Relaxed structures from a DFT study of Mo on Si's site at the C core of the basal 90° Shockley partial in SiC (P63mc)

They can include metastable forms and reference structures, such as a clean host or a free molecule. Learned potentials proposed many of the starting structures, and made any amorphous part.

The defect in the dipole's cell (C448MoSi447, charge +1, net moment 1 μB), relaxed in r2SCAN:
896
Lattice="19.5527 -20.1928 -1.5565 17.7566 20.1928 1.5522 0 0 12.3107" pbc="T T T"
Si 8.979 -2.388 -0.179
C 8.891 -5.503 -0.06
C 17.578 -17.966 -0.018
Si 19.366 -17.341 -0.014
C 19.455 -15.45 -0.014
Si 15.938 -14.795 -0.013
Si 21.241 -14.822 -0.014
C 15.97 -12.905 -0.013
C 21.284 -12.922 -0.015
Si 14.206 -12.275 -0.012
Si 19.511 -12.287 -0.013
Si 24.854 -12.307 -0.02
C 14.205 -10.402 -0.013
C 19.521 -10.396 -0.012
C 24.866 -10.398 -0.015
Si 12.43 -9.792 -0.014
Si 17.743 -9.765 -0.011
Si 23.084 -9.754 -0.013
Si 28.434 -9.759 -0.016
C 12.413 -7.917 -0.018
C 17.722 -7.873 -0.01
C 23.076 -7.845 -0.01
C 28.442 -7.831 -0.009
Si 8.885 -7.356 -0.034
Si 14.173 -7.284 -0.011
Si 19.491 -7.24 -0.009
Si 24.858 -7.197 -0.009
Si 30.234 -7.205 -0.018
C 14.132 -5.406 -0.008
C 19.437 -5.351 -0.007
C 24.829 -5.286 -0.003
C 30.26 -5.288 -0.022
Si 10.649 -4.89 -0.017
Si 5.406 -4.82 -0.018
Si 15.877 -4.749 -0.005
Si 21.202 -4.706 -0.009
Si 32.079 -4.69 -0.013
Si 26.618 -4.618 0.03
C 10.654 -3.056 -0.005
C 5.481 -2.904 -0.014
C 15.776 -2.857 0.002
C 21.087 -2.811 -0.011
C 32.162 -2.784 -0.019
Si 3.741 -2.282 0.001
Si 13.993 -2.255 0.005
Si 19.268 -2.198 -0.005
Si 24.641 -2.115 0.012
Si 30.372 -2.107 -0.03
C 3.937 -0.403 0.029
C 13.786 -0.366 0.028
C 19.057 -0.312 -0.002
C 36.006 -0.306 -0.01
C 26.563 -2.684 0.091
Si 11.998 0.23 0.073
Mo 5.927 0.147 0.193
Si 27.169 0.538 0.37
Si 9.423 0.202 1.221
C 8.084 -3.025 1.374
Si 25.078 0.535 1.404
C 8.972 2.092 1.422
C 20.231 -17.981 1.528
Si 22.035 -17.359 1.533
C 22.121 -15.467 1.525
C 16.806 -15.432 1.524
Si 18.582 -14.807 1.524
Si 23.918 -14.844 1.524
C 13.326 -12.882 1.527
C 18.624 -12.912 1.525
C 23.954 -12.937 1.521
Si 16.856 -12.281 1.525
Si 22.178 -12.292 1.524
C 11.55 -10.41 1.526
C 16.861 -10.398 1.526
C 22.191 -10.394 1.526
C 27.54 -10.408 1.522
Si 9.774 -9.809 1.524
Si 15.085 -9.777 1.527
Si 20.408 -9.761 1.527
Si 25.761 -9.752 1.525
C 9.766 -7.942 1.512
C 15.064 -7.893 1.526
C 20.392 -7.862 1.529
C 25.762 -7.832 1.529
Si 11.533 -7.328 1.526
Si 16.826 -7.257 1.529
Si 22.168 -7.225 1.529
Si 27.549 -7.186 1.534
C 6.259 -5.451 1.517
C 11.512 -5.466 1.53
C 16.774 -5.371 1.533
C 22.119 -5.331 1.531
C 27.556 -5.268 1.546
Si 8.036 -4.883 1.461
Si 13.247 -4.789 1.531
Si 18.528 -4.726 1.532
Si 23.892 -4.675 1.533
Si 29.383 -4.655 1.531
C 2.877 -2.885 1.546
C 13.172 -2.897 1.543
C 18.414 -2.833 1.535
C 23.775 -2.781 1.536
C 29.453 -2.759 1.531
Si 6.388 -2.382 1.54
Si 11.405 -2.315 1.53
Si 16.613 -2.217 1.543
Si 21.939 -2.175 1.533
Si 33.113 -2.174 1.524
C 1.333 -0.322 1.548
C 21.693 -0.292 1.531
C 33.358 -0.281 1.498
Si 19.895 0.328 1.541
Si 35.156 0.336 1.52
Si 29.924 0.395 1.522
C 3.353 2.189 1.542
C 19.726 2.221 1.542
Si 10.763 2.759 1.522
Si 16.158 2.822 1.547
Si 21.47 2.865 1.54
Si 31.856 2.894 1.541
C 5.251 4.702 1.537
C 10.691 4.66 1.533
C 16.069 4.712 1.543
C 21.397 4.75 1.545
C 31.921 4.78 1.541
Si 7.062 5.314 1.51
Si 12.475 5.318 1.541
Si 17.84 5.355 1.543
Si 28.426 5.458 1.547
C 7.079 7.231 1.527
C 12.445 7.227 1.541
C 17.799 7.251 1.543
C 23.119 7.283 1.547
C 28.426 7.323 1.542
Si 10.658 7.858 1.539
Si 16.014 7.869 1.543
Si 21.342 7.886 1.544
Si 26.651 7.915 1.548
C 10.659 9.774 1.542
C 16.007 9.764 1.543
C 21.329 9.766 1.542
C 26.644 9.778 1.539
Si 14.229 10.402 1.543
Si 19.558 10.394 1.543
Si 24.868 10.382 1.54
C 14.25 12.308 1.545
C 19.571 12.287 1.543
C 24.866 12.253 1.535
Si 16.038 12.927 1.545
Si 21.346 12.894 1.541
C 16.093 14.822 1.547
C 21.387 14.783 1.541
Si 17.887 15.444 1.546
Si 16.249 17.992 1.548
Si 27.66 -2.092 1.606
C 11.165 -0.423 1.595
C 16.393 -0.331 1.56
Si 3.128 0.304 1.569
Si 14.574 0.285 1.585
C 14.384 2.178 1.552
C 30.082 2.288 1.557
C 24.91 2.387 1.551
Si 5.174 2.808 1.554
Si 26.662 2.991 1.601
C 26.665 4.847 1.573
Si 23.148 5.404 1.551
C 18.001 17.343 1.55
C 28.155 -0.239 1.736
C 6.88 -0.512 1.885
C 8.333 -0.553 2.534
Si 8.837 -2.379 2.928
Si 8.885 -7.343 3.047
C 8.882 -5.479 3.024
Si 24.682 -2.119 3.044
C 24.41 -0.237 3.001
C 30.818 -0.249 3.013
Si 22.554 0.36 3.049
Si 32.56 0.361 3.049
Si 7.948 2.728 2.979
C 7.957 4.644 3.029
C 17.573 -17.964 3.062
Si 19.362 -17.339 3.065
C 19.452 -15.448 3.063
Si 15.948 -14.781 3.064
Si 21.239 -14.82 3.063
C 15.977 -12.897 3.066
C 21.283 -12.92 3.063
Si 14.208 -12.277 3.067
Si 19.51 -12.286 3.064
Si 24.856 -12.307 3.058
C 14.208 -10.404 3.067
C 19.521 -10.396 3.066
C 24.867 -10.398 3.063
Si 12.433 -9.796 3.065
Si 17.742 -9.766 3.067
Si 23.084 -9.754 3.065
Si 28.434 -9.758 3.064
C 12.419 -7.927 3.061
C 17.72 -7.874 3.068
C 23.077 -7.845 3.068
C 28.442 -7.83 3.073
Si 14.175 -7.285 3.064
Si 19.489 -7.241 3.069
Si 24.859 -7.198 3.068
Si 30.234 -7.205 3.075
C 14.135 -5.407 3.066
C 19.435 -5.352 3.071
C 24.832 -5.289 3.069
C 30.262 -5.289 3.083
Si 5.409 -4.822 3.067
Si 10.628 -4.84 3.054
Si 15.877 -4.747 3.072
Si 21.2 -4.708 3.07
Si 32.086 -4.697 3.072
Si 26.621 -4.62 3.075
C 5.498 -2.932 3.075
C 10.591 -2.947 3.063
C 15.773 -2.854 3.08
C 21.08 -2.816 3.071
C 32.181 -2.802 3.076
C 26.571 -2.688 3.078
Si 3.781 -2.251 3.077
Si 13.985 -2.249 3.089
Si 19.265 -2.199 3.075
Si 30.41 -2.111 3.068
C 13.702 -0.367 3.143
C 3.984 -0.349 3.096
C 19.046 -0.315 3.073
C 35.997 -0.303 3.071
Si 0.494 0.322 3.091
Si 17.249 0.311 3.087
C 6.066 2.146 3.075
C 11.667 2.119 3.091
C 17.072 2.204 3.083
C 22.355 2.247 3.081
C 32.709 2.255 3.074
C 27.526 2.377 3.147
Si 13.46 2.784 3.092
Si 18.827 2.843 3.079
Si 24.071 2.93 3.101
Si 34.482 2.871 3.073
Si 29.276 2.999 3.091
C 13.38 4.681 3.082
C 18.742 4.73 3.081
C 24.031 4.802 3.1
C 29.3 4.851 3.081
Si 9.764 5.283 3.067
Si 15.161 5.336 3.083
Si 20.502 5.373 3.082
Si 25.783 5.445 3.107
Si 31.069 5.436 3.08
C 9.76 7.209 3.075
C 15.123 7.239 3.082
C 20.464 7.263 3.082
C 25.77 7.312 3.091
Si 7.98 7.867 3.07
Si 13.335 7.862 3.082
Si 18.684 7.877 3.081
Si 23.994 7.903 3.086
Si 29.311 7.918 3.082
C 13.332 9.767 3.083
C 18.672 9.765 3.081
C 23.984 9.771 3.08
Si 11.554 10.421 3.081
Si 16.898 10.397 3.082
Si 22.212 10.389 3.08
C 11.568 12.344 3.084
C 16.917 12.296 3.083
C 22.218 12.272 3.079
Si 18.697 12.913 3.083
Si 23.991 12.866 3.074
Si 13.365 12.951 3.083
C 18.749 14.803 3.085
C 13.41 14.851 3.084
Si 20.531 15.415 3.088
Si 15.219 15.465 3.085
C 15.326 17.365 3.085
Si 18.899 17.972 3.093
Si 11.829 0.219 3.193
Si 5.769 0.27 3.194
Si 27.874 0.565 3.442
Si 8.364 0.215 4.33
C 8.062 -3.009 4.506
Si 29.967 0.54 4.47
C 8.8 2.082 4.509
C 20.228 -17.978 4.601
Si 22.031 -17.355 4.605
C 22.118 -15.463 4.6
C 16.804 -15.434 4.603
Si 18.582 -14.808 4.604
Si 23.916 -14.841 4.597
C 13.323 -12.889 4.606
C 18.623 -12.913 4.604
C 23.953 -12.935 4.597
Si 16.856 -12.281 4.605
Si 22.177 -12.292 4.601
C 11.551 -10.41 4.604
C 16.86 -10.397 4.606
C 22.191 -10.393 4.604
C 27.539 -10.409 4.599
Si 9.774 -9.81 4.599
Si 15.085 -9.775 4.605
Si 20.409 -9.76 4.605
Si 25.761 -9.752 4.603
C 9.767 -7.945 4.586
C 15.063 -7.891 4.605
C 20.393 -7.86 4.607
C 25.761 -7.83 4.608
Si 11.532 -7.327 4.592
Si 16.825 -7.256 4.607
Si 22.17 -7.222 4.607
Si 27.544 -7.177 4.613
C 6.258 -5.461 4.598
C 11.511 -5.462 4.587
C 16.773 -5.371 4.61
C 22.126 -5.325 4.608
C 27.534 -5.244 4.625
Si 8.024 -4.873 4.562
Si 13.253 -4.801 4.607
Si 18.528 -4.726 4.611
Si 23.903 -4.668 4.607
Si 29.337 -4.604 4.608
C 2.891 -2.865 4.616
C 13.187 -2.919 4.618
C 18.412 -2.834 4.614
C 23.809 -2.766 4.599
C 29.336 -2.63 4.604
Si 11.425 -2.369 4.635
Si 6.383 -2.298 4.616
Si 16.614 -2.218 4.619
Si 21.95 -2.172 4.603
Si 33.124 -2.175 4.606
C 1.36 -0.318 4.633
C 16.407 -0.331 4.626
C 21.693 -0.293 4.58
C 33.358 -0.282 4.604
Si 14.6 0.287 4.644
Si 19.893 0.328 4.602
Si 35.153 0.338 4.613
Si 25.118 0.387 4.6
C 3.367 2.19 4.63
C 14.4 2.18 4.626
C 19.721 2.22 4.617
C 24.958 2.285 4.632
C 30.14 2.391 4.62
Si 10.692 2.689 4.603
Si 5.196 2.797 4.635
Si 16.165 2.825 4.622
Si 21.463 2.865 4.617
Si 31.89 2.937 4.615
C 10.658 4.62 4.612
C 5.255 4.694 4.617
C 16.074 4.714 4.62
C 21.394 4.751 4.621
C 26.663 4.834 4.648
C 31.94 4.809 4.617
Si 7.065 5.3 4.59
Si 12.457 5.298 4.618
Si 17.843 5.356 4.62
Si 23.141 5.416 4.627
Si 28.426 5.447 4.63
C 7.081 7.224 4.605
C 12.437 7.216 4.618
C 17.8 7.252 4.62
C 23.115 7.291 4.624
C 28.426 7.316 4.623
Si 10.655 7.857 4.615
Si 16.015 7.87 4.62
Si 21.34 7.889 4.621
Si 26.652 7.913 4.626
C 10.658 9.773 4.618
C 16.007 9.765 4.62
C 21.328 9.768 4.619
C 26.644 9.775 4.616
Si 14.23 10.404 4.62
Si 19.557 10.395 4.62
Si 24.869 10.383 4.617
C 14.25 12.311 4.622
C 19.571 12.286 4.621
C 24.868 12.257 4.612
Si 16.039 12.929 4.622
Si 21.346 12.894 4.62
C 16.093 14.824 4.623
C 21.39 14.778 4.621
Si 17.886 15.447 4.625
C 17.999 17.347 4.63
Si 16.246 17.993 4.627
Si 27.378 -2.064 4.673
C 6.607 -0.399 4.705
Si 3.175 0.3 4.66
Si 26.668 2.973 4.675
C 11.029 -0.538 4.845
C 26.893 -0.232 4.798
C 9.492 -0.557 5.541
Si 8.981 -2.389 5.981
C 17.577 -17.965 6.137
Si 19.365 -17.34 6.14
C 19.454 -15.449 6.142
Si 15.938 -14.795 6.142
Si 21.24 -14.82 6.141
C 15.971 -12.905 6.143
C 21.284 -12.92 6.141
Si 14.206 -12.275 6.143
Si 19.511 -12.286 6.142
Si 24.853 -12.306 6.136
C 14.205 -10.402 6.143
C 19.521 -10.396 6.143
C 24.866 -10.397 6.141
Si 12.43 -9.792 6.142
Si 17.743 -9.765 6.144
Si 23.084 -9.754 6.143
Si 28.434 -9.759 6.139
C 12.413 -7.918 6.139
C 17.721 -7.873 6.146
C 23.076 -7.845 6.146
C 28.442 -7.831 6.146
Si 8.885 -7.356 6.122
Si 14.173 -7.284 6.145
Si 19.491 -7.24 6.146
Si 24.858 -7.197 6.147
Si 30.234 -7.205 6.138
C 8.892 -5.505 6.096
C 14.132 -5.406 6.149
C 19.437 -5.351 6.148
C 30.259 -5.288 6.133
Si 10.649 -4.891 6.14
Si 5.407 -4.816 6.134
Si 21.202 -4.706 6.147
Si 32.079 -4.69 6.142
C 5.49 -2.926 6.135
C 21.086 -2.811 6.145
C 32.161 -2.784 6.136
Si 30.372 -2.107 6.125
C 24.233 -0.261 6.103
C 36.008 -0.304 6.143
C 30.64 -0.216 6.077
Si 22.49 0.351 6.13
Si 32.492 0.371 6.121
C 11.692 2.121 6.145
Si 7.956 2.729 6.094
C 7.959 4.647 6.127
Si 9.763 5.287 6.146
Si 7.98 7.867 6.147
C 24.829 -5.286 6.152
Si 15.877 -4.749 6.151
Si 26.618 -4.617 6.186
C 10.657 -3.059 6.153
C 15.776 -2.858 6.159
C 26.563 -2.684 6.246
Si 13.994 -2.255 6.163
Si 3.787 -2.24 6.161
Si 19.268 -2.198 6.151
Si 24.641 -2.115 6.167
C 13.788 -0.367 6.186
C 4.054 -0.345 6.217
C 19.057 -0.313 6.154
Si 11.998 0.228 6.232
Si 0.492 0.323 6.159
Si 17.244 0.311 6.168
C 6.098 2.145 6.184
C 17.07 2.203 6.164
C 22.346 2.246 6.152
C 32.697 2.256 6.152
C 27.514 2.354 6.226
Si 13.471 2.796 6.155
Si 18.828 2.841 6.159
Si 24.065 2.934 6.154
Si 29.267 2.947 6.174
Si 34.478 2.869 6.154
C 13.384 4.688 6.157
C 18.742 4.729 6.16
C 24.028 4.803 6.159
C 29.293 4.82 6.167
Si 15.164 5.339 6.157
Si 20.502 5.372 6.161
Si 25.783 5.442 6.18
Si 31.063 5.425 6.158
C 9.76 7.212 6.152
C 15.125 7.24 6.158
C 20.464 7.262 6.16
C 25.77 7.31 6.167
Si 13.336 7.861 6.156
Si 18.684 7.877 6.16
Si 23.994 7.902 6.163
Si 29.311 7.919 6.159
C 13.334 9.765 6.158
C 18.672 9.765 6.159
C 23.984 9.771 6.157
Si 11.556 10.416 6.158
Si 16.898 10.398 6.159
Si 22.212 10.388 6.158
C 11.574 12.332 6.162
C 16.918 12.297 6.16
C 22.218 12.269 6.157
Si 13.368 12.948 6.163
Si 18.699 12.916 6.16
Si 23.991 12.863 6.153
C 13.416 14.847 6.166
C 18.753 14.808 6.161
Si 20.537 15.427 6.162
Si 15.221 15.465 6.164
C 15.332 17.363 6.166
Si 18.909 17.978 6.17
Si 5.929 0.251 6.279
Si 27.169 0.538 6.525
Si 9.419 0.209 7.365
C 8.072 -3.028 7.524
Si 8.031 -4.881 7.615
Si 25.078 0.535 7.559
C 8.971 2.098 7.571
C 20.228 -17.98 7.682
Si 22.032 -17.358 7.682
C 22.119 -15.465 7.682
C 16.806 -15.433 7.68
Si 18.582 -14.807 7.68
Si 23.917 -14.847 7.675
C 13.326 -12.882 7.682
C 18.624 -12.912 7.681
C 23.954 -12.939 7.677
Si 16.856 -12.281 7.681
Si 22.178 -12.293 7.68
C 11.55 -10.41 7.682
C 16.861 -10.398 7.682
C 22.192 -10.395 7.682
C 27.54 -10.408 7.678
Si 9.774 -9.809 7.68
Si 15.085 -9.777 7.682
Si 20.408 -9.761 7.683
Si 25.761 -9.752 7.68
C 9.766 -7.943 7.668
C 15.064 -7.894 7.682
C 20.392 -7.862 7.685
C 25.762 -7.832 7.685
Si 11.532 -7.327 7.683
Si 16.826 -7.257 7.685
Si 22.168 -7.225 7.685
Si 27.549 -7.187 7.689
C 6.257 -5.457 7.67
C 11.511 -5.465 7.688
C 16.774 -5.371 7.689
C 22.119 -5.331 7.687
C 27.556 -5.268 7.701
Si 13.245 -4.789 7.687
Si 18.529 -4.726 7.688
Si 23.892 -4.675 7.689
Si 29.383 -4.655 7.687
C 2.884 -2.873 7.689
C 13.17 -2.897 7.701
C 18.414 -2.833 7.691
C 23.775 -2.781 7.691
C 29.453 -2.759 7.687
Si 6.373 -2.361 7.675
Si 11.402 -2.312 7.687
Si 16.614 -2.217 7.699
Si 21.939 -2.175 7.688
Si 33.112 -2.174 7.679
C 1.337 -0.318 7.696
C 16.394 -0.331 7.716
C 21.693 -0.293 7.686
C 33.356 -0.281 7.651
Si 3.137 0.305 7.706
Si 14.576 0.285 7.741
Si 19.895 0.328 7.696
Si 35.153 0.337 7.672
Si 29.924 0.395 7.678
C 3.351 2.195 7.7
C 14.386 2.178 7.707
C 19.726 2.221 7.698
C 30.082 2.288 7.712
C 24.911 2.387 7.707
Si 5.176 2.809 7.692
Si 10.76 2.762 7.673
Si 16.158 2.822 7.702
Si 21.47 2.865 7.695
Si 31.856 2.894 7.697
C 5.248 4.702 7.69
C 10.691 4.662 7.687
C 16.07 4.713 7.698
C 21.397 4.75 7.7
C 26.665 4.847 7.728
C 31.921 4.78 7.697
Si 7.057 5.314 7.663
Si 12.474 5.318 7.695
Si 17.841 5.355 7.698
Si 23.148 5.404 7.706
Si 28.426 5.458 7.702
C 7.078 7.232 7.682
C 12.445 7.228 7.696
C 17.799 7.251 7.698
C 23.119 7.283 7.702
C 28.426 7.323 7.697
Si 10.657 7.857 7.693
Si 16.015 7.87 7.698
Si 21.342 7.886 7.699
Si 26.651 7.915 7.703
C 10.658 9.773 7.697
C 16.007 9.765 7.698
C 21.329 9.765 7.697
C 26.644 9.777 7.694
Si 14.23 10.402 7.698
Si 19.558 10.394 7.698
Si 24.868 10.381 7.695
C 14.251 12.309 7.701
C 19.572 12.286 7.698
C 24.867 12.251 7.69
Si 16.039 12.928 7.7
Si 21.346 12.895 7.696
C 16.094 14.823 7.702
C 21.389 14.78 7.696
Si 17.888 15.447 7.701
C 18.002 17.345 7.704
Si 16.251 17.993 7.703
Si 27.66 -2.092 7.762
C 11.161 -0.42 7.757
Si 26.662 2.991 7.757
C 6.75 -0.524 7.9
C 28.154 -0.239 7.892
C 8.274 -0.525 8.626
Si 8.811 -2.36 9.064
Si 7.948 2.731 9.121
C 17.573 -17.965 9.217
Si 19.362 -17.34 9.219
C 19.452 -15.449 9.219
Si 15.948 -14.782 9.22
Si 21.239 -14.821 9.219
C 15.977 -12.897 9.221
C 21.282 -12.921 9.219
Si 14.208 -12.277 9.223
Si 19.51 -12.287 9.22
Si 24.856 -12.309 9.213
C 14.207 -10.404 9.222
C 19.521 -10.396 9.222
C 24.868 -10.399 9.219
Si 12.433 -9.796 9.22
Si 17.742 -9.767 9.222
Si 23.085 -9.755 9.221
Si 28.434 -9.758 9.219
C 12.419 -7.927 9.216
C 17.721 -7.874 9.223
C 23.077 -7.845 9.223
C 28.442 -7.83 9.229
Si 8.884 -7.343 9.202
Si 14.175 -7.285 9.22
Si 19.49 -7.242 9.224
Si 24.859 -7.198 9.223
Si 30.234 -7.205 9.23
C 8.879 -5.479 9.178
C 14.135 -5.407 9.222
C 19.436 -5.352 9.227
C 24.832 -5.289 9.224
C 30.262 -5.289 9.238
Si 5.404 -4.828 9.216
Si 10.621 -4.834 9.207
Si 15.877 -4.747 9.228
Si 21.2 -4.708 9.226
Si 32.086 -4.697 9.228
Si 26.621 -4.62 9.23
C 5.486 -2.944 9.219
C 10.574 -2.937 9.216
C 15.772 -2.853 9.235
C 21.081 -2.816 9.226
C 32.181 -2.802 9.231
C 26.571 -2.688 9.233
Si 3.773 -2.254 9.225
Si 13.984 -2.248 9.244
Si 19.265 -2.199 9.23
Si 24.682 -2.119 9.199
Si 30.41 -2.111 9.223
C 3.961 -0.353 9.248
C 19.047 -0.315 9.229
C 35.99 -0.303 9.222
C 24.41 -0.237 9.156
C 30.818 -0.249 9.168
Si 0.484 0.322 9.233
Si 5.741 0.26 9.245
Si 17.25 0.311 9.243
Si 22.554 0.36 9.205
Si 32.56 0.361 9.204
C 6.068 2.137 9.216
C 11.669 2.122 9.243
C 17.072 2.205 9.238
C 22.354 2.247 9.237
C 32.709 2.255 9.229
Si 13.462 2.785 9.246
Si 18.827 2.844 9.235
Si 34.482 2.871 9.228
Si 29.276 2.999 9.247
C 7.956 4.645 9.181
C 13.381 4.682 9.236
C 18.742 4.731 9.236
C 29.3 4.851 9.237
Si 9.764 5.285 9.22
Si 15.161 5.336 9.238
Si 20.502 5.373 9.238
Si 31.07 5.436 9.236
C 9.76 7.21 9.231
C 15.124 7.239 9.237
C 20.464 7.263 9.238
C 25.77 7.312 9.246
Si 7.98 7.867 9.225
Si 13.336 7.862 9.236
Si 18.684 7.877 9.237
Si 23.995 7.903 9.241
Si 29.311 7.918 9.237
C 13.332 9.768 9.238
C 18.672 9.765 9.236
C 23.984 9.771 9.235
Si 11.554 10.421 9.236
Si 16.898 10.398 9.237
Si 22.211 10.388 9.235
C 11.568 12.344 9.239
C 16.918 12.297 9.238
C 22.217 12.269 9.234
Si 18.698 12.915 9.237
Si 23.99 12.864 9.228
Si 13.365 12.951 9.238
C 18.751 14.806 9.238
C 13.41 14.851 9.238
Si 20.534 15.423 9.235
Si 15.218 15.466 9.239
C 15.325 17.365 9.239
Si 18.904 17.977 9.243
C 13.703 -0.365 9.299
Si 11.831 0.223 9.346
C 27.526 2.377 9.303
Si 24.071 2.93 9.256
C 24.031 4.802 9.256
Si 25.783 5.445 9.262
Si 27.874 0.565 9.597
Si 8.372 0.237 10.439
Si 29.968 0.54 10.626
C 9.767 -7.944 10.741
Si 11.531 -7.325 10.746
C 11.509 -5.458 10.74
Si 8.024 -4.874 10.714
C 8.056 -3.005 10.658
Si 6.369 -2.335 10.745
C 21.694 -0.293 10.735
C 8.807 2.091 10.653
Si 7.069 5.299 10.744
C 20.229 -17.981 10.757
Si 22.031 -17.358 10.759
C 22.12 -15.466 10.756
C 16.804 -15.435 10.759
Si 18.582 -14.809 10.76
Si 23.917 -14.846 10.752
C 13.323 -12.889 10.761
C 18.623 -12.913 10.759
C 23.954 -12.939 10.752
Si 16.856 -12.281 10.761
Si 22.178 -12.293 10.756
C 11.55 -10.41 10.759
C 16.86 -10.398 10.761
C 22.192 -10.395 10.759
C 27.54 -10.409 10.755
Si 9.774 -9.81 10.754
Si 15.085 -9.775 10.76
Si 20.409 -9.76 10.76
Si 25.761 -9.752 10.758
C 15.063 -7.891 10.76
C 20.394 -7.86 10.762
C 25.761 -7.83 10.763
Si 16.825 -7.256 10.762
Si 22.17 -7.222 10.762
Si 27.544 -7.177 10.768
C 6.256 -5.456 10.754
C 16.773 -5.371 10.765
C 22.126 -5.325 10.764
C 27.534 -5.244 10.78
Si 13.251 -4.799 10.761
Si 18.528 -4.726 10.766
Si 23.903 -4.668 10.762
Si 29.338 -4.604 10.763
C 2.876 -2.882 10.76
C 13.182 -2.917 10.771
C 18.413 -2.834 10.769
C 23.809 -2.766 10.754
C 29.336 -2.63 10.759
Si 11.418 -2.365 10.785
Si 16.615 -2.217 10.774
Si 21.951 -2.172 10.758
Si 33.124 -2.175 10.761
Si 27.378 -2.064 10.828
C 6.579 -0.419 10.76
C 1.333 -0.321 10.777
C 16.408 -0.331 10.781
C 33.358 -0.283 10.759
Si 3.134 0.299 10.783
Si 14.601 0.288 10.798
Si 19.893 0.328 10.758
Si 35.153 0.337 10.768
Si 25.118 0.387 10.755
C 3.364 2.185 10.782
C 14.401 2.181 10.78
C 19.721 2.22 10.773
C 24.958 2.285 10.788
C 30.14 2.391 10.775
Si 10.701 2.694 10.754
Si 5.192 2.784 10.767
Si 16.166 2.825 10.777
Si 21.463 2.865 10.773
Si 31.89 2.937 10.771
Si 26.668 2.973 10.83
C 10.66 4.623 10.766
C 5.259 4.685 10.772
C 16.074 4.714 10.775
C 21.394 4.751 10.776
C 26.663 4.834 10.804
C 31.941 4.809 10.772
Si 12.46 5.3 10.772
Si 17.843 5.357 10.775
Si 23.141 5.416 10.782
Si 28.426 5.447 10.786
C 7.081 7.223 10.76
C 12.438 7.217 10.773
C 17.8 7.252 10.776
C 23.115 7.291 10.779
C 28.426 7.316 10.778
Si 10.656 7.859 10.77
Si 16.016 7.87 10.775
Si 21.34 7.889 10.777
Si 26.652 7.914 10.782
C 10.659 9.774 10.773
C 16.007 9.765 10.775
C 21.328 9.767 10.775
C 26.644 9.775 10.772
Si 14.23 10.404 10.775
Si 19.556 10.394 10.775
Si 24.869 10.383 10.773
C 14.25 12.311 10.777
C 19.57 12.285 10.776
C 24.867 12.257 10.768
Si 16.038 12.928 10.777
Si 21.345 12.891 10.773
C 16.092 14.823 10.778
C 21.386 14.774 10.772
Si 17.885 15.446 10.777
C 17.996 17.346 10.779
Si 16.244 17.993 10.779
C 11.021 -0.534 10.997
C 26.893 -0.232 10.953
C 9.474 -0.555 11.68
C 30.641 -0.216 12.233
Si 7.99 2.746 12.245
C 24.233 -0.261 12.259
Si 0.488 0.321 12.314
Si 17.244 0.311 12.323
Si 22.49 0.351 12.285
Si 32.493 0.371 12.277
C 11.692 2.122 12.3
C 6.136 2.178 12.344
C 17.07 2.204 12.319
C 22.346 2.246 12.307
C 32.698 2.256 12.308
Si 13.472 2.796 12.311
Si 18.827 2.841 12.315
Si 24.065 2.934 12.31
Si 29.267 2.947 12.33
Si 34.478 2.868 12.31
C 7.971 4.656 12.282
C 13.385 4.689 12.312
C 18.742 4.729 12.315
C 24.028 4.803 12.314
C 29.293 4.82 12.323
Si 9.771 5.293 12.301
Si 15.164 5.339 12.313
Si 20.502 5.372 12.316
Si 25.783 5.442 12.336
Si 31.063 5.425 12.313
C 9.763 7.215 12.308
C 15.125 7.24 12.313
C 20.464 7.262 12.316
C 25.77 7.311 12.322
Si 7.981 7.866 12.302
Si 13.337 7.861 12.311
Si 18.684 7.877 12.315
Si 23.994 7.902 12.318
Si 29.311 7.919 12.315
C 13.334 9.765 12.313
C 18.672 9.765 12.315
C 23.984 9.771 12.313
Si 11.556 10.416 12.314
Si 16.898 10.397 12.315
Si 22.211 10.388 12.313
C 11.574 12.332 12.317
C 16.916 12.296 12.316
C 22.217 12.27 12.312
Si 13.368 12.948 12.318
Si 18.696 12.913 12.315
Si 23.99 12.863 12.309
C 13.416 14.847 12.321
C 18.748 14.804 12.316
Si 20.529 15.415 12.31
Si 15.221 15.464 12.318
C 15.332 17.363 12.32
Si 18.897 17.973 12.319
C 27.514 2.354 12.382
